DFT results

Crystal & Symmetry & System & Functional & E$_{vac}$ − E$_{VBM}$ [eV] \\
\hline
Cs$_{2}$PtHgBr$_{6}$ & I4/mmm, no. 139 & (1 0 0)-oriented surface, film thickness 7.8 Å & HSE12 & 6.79 \\
BaBiS2F & P4/nmm & (100) surface, 6.3 Å film & DFT (r2SCAN) & 4.24 \\
Pd2GeO6 & - & F substituting for O (next to 2 Ge and 1 Pd) in a sheet, 1 in 30 & hybrid DFT (HSE06) & 8.31 \\
FrKI$_{2}$ & R-3m, no. 166 & (11-20)-oriented surface, film thickness 13.0 Å & hybrid DFT (HSE06) & 5.80 \\